Calculated properties

We ran HSE06 on AgHgSCl [#51] (remark: doubtful: two programs disagree under PBEsol) and found that its lattice parameter a is 10.02 Å. We ran r2SCAN on ZrTiO<sub>4</sub> [#4] and found that its lattice parameter a is 4.876 Å, its b-axis length is 4.977 Å, its cell parameter along the c axis is 5.130 Å, its density ρ is 5.418 g/cm^3, its average nearest-neighbor distance is 1.968 Å and its lattice angle β of the conventional cell is 90.07 degrees. In the lab, ZrTiO4 (orthorhombic, Pbcn) shows a density of 5.06 g/cm³.